First-principles data

compound & functional & remark & result \\
\hline
vertical MgAl2Se4/SnS2 heterostructure of monolayers & r2SCAN+rVV10 & unreliable, as it has next to no gap & interlayer adhesion energy 11.9 meV/Å²; d_int 3.54 Å \\
vertical YOI/WTe2 heterostructure of monolayers & r2SCAN+rVV10 & - & interlayer adhesion energy 13.3 meV/Å²; d_int 3.91 Å; interface dipole Δ -0.0862 eV \\
vertical ZrSe2/MoSeTe heterostructure of monolayers & r2SCAN+rVV10 & unreliable, as it has next to no gap & interlayer adhesion energy 15.9 meV/Å²; d_int 3.65 Å; interface dipole Δ 0.270 eV \\
phosphorene on ZrNCl & r2SCAN+rVV10 & - & interlayer adhesion energy 14.2 meV/Å²; d_int 3.48 Å; interface dipole Δ 0.0889 eV \\
vertical WTeS/PtSeS heterostructure of monolayers & r2SCAN+rVV10 & - & interlayer adhesion energy 16.2 meV/Å²; d_int 3.31 Å; interface dipole Δ -0.0331 eV \\
vertical PtTeSe/PtTeS heterostructure of monolayers & r2SCAN+rVV10 & - & interlayer adhesion energy 15.7 meV/Å²; d_int 3.19 Å; interface dipole Δ -0.202 eV \\
vertical PtSTe/HfS3 heterostructure of monolayers & r2SCAN+rVV10 & - & interlayer adhesion energy 16.3 meV/Å²; d_int 3.62 Å; interface dipole Δ -0.0232 eV \\
vertical HfNCl/WS2 heterostructure of monolayers & r2SCAN+rVV10 & - & interlayer adhesion energy 15.3 meV/Å²; d_int 3.38 Å; interface dipole Δ -0.0797 eV \\